{"compound": "bare Si0.5Ge0.5(100), with buckled dimers (p(2×2))", "system": "surface Si atom (bonded to Si and 2 Ge, and to O of the adsorbate; 0.6 Å below the adsorbate-free surface's top heavy atom) beside reacted AlMe2(OiPr) (split into C4H10AlO (on Ge and Si) and CH3 (on Si)), coverage 0.82 per nm²", "method": "PBEsol ΔSCF on r2SCAN+rVV10 geometries", "remark": "its lab check passed, but had no case like this; one random arrangement of the alloy; other products may be lower", "Si 2p3/2 core-level binding energy (CLBE, from the surface's pre-adsorption vacuum level, aligned to one measured peak) [eV]": 105.11, "Si 2p3/2 chemical shift referenced to the substrate's own Si 2p3/2 line [eV]": 0.82}
{"compound": "Si(100)-(2×1):H with H–Si–Si–H dimers", "system": "surface Si atom (bonded to 3 Si, and to Mn of the adsorbate; 0.1 Å above the adsorbate-free surface's top heavy atom) beside the adsorbed product of the step Si-H* + Mn(EtCp)2 → Si-Mn(EtCp)* + EtCpH, coverage 0.85 per nm²", "method": "PBEsol ΔSCF on r2SCAN+rVV10 geometries", "remark": "its lab check passed, but had no case like this; the product may have lower forms", "Si 2p3/2 core-level binding energy (CLBE, from the surface's pre-adsorption vacuum level, aligned to one measured peak) [eV]": 103.72, "Si 2p3/2 chemical shift referenced to the substrate's own Si 2p3/2 line [eV]": -0.27}
{"compound": "hydroxylated monoclinic HfO2(-111), with 2.3 terminal OH and 2.3 bridging OH per nm²", "system": "Si atom (in Br3Si; bonded to 3 Br, and to 2 O of the surface) of reacted SiBr4 (split into Br3Si (on Hf and O) and Br (on Hf)), coverage 0.76 per nm²", "method": "HSE06 ΔSCF on r2SCAN+rVV10 geometries", "remark": "its lab check passed, but had no case like this; other products may be lower", "Si 2p3/2 core-level binding energy (CLBE, from the surface's pre-adsorption vacuum level, aligned to one measured peak) [eV]": 108.27}
{"compound": "CH3-terminated α-cristobalite SiO2(101) (4.9 Si-CH3/nm²)", "system": "surface Si atom (bonded to 3 O, and to O of the adsorbate; 2.3 Å below the adsorbate-free surface's top heavy atom) beside reacted RuO4 (turned into CH3O4Ru (with CH3 from the slab, on Si)), coverage 0.61 per nm²", "method": "PBEsol ΔSCF on r2SCAN+rVV10 geometries", "remark": "its lab check passed, but had no case like this; other products may be lower", "Si 2p3/2 core-level binding energy (CLBE, from the surface's pre-adsorption vacuum level, aligned to one measured peak) [eV]": 107.23, "Si 2p3/2 chemical shift referenced to the substrate's own Si 2p3/2 line [eV]": 0.01}